First-principles data

With PET-OMat-S (machine-learned potential), we obtain for hcp elemental silver (P6₃/mmc, No. 194) (-1% biaxial strain in the (11-20) plane) an E_strain of 1.144 meV/atom and an average in-plane normal stress (+ tensile, − compressive) of -1.018 GPa.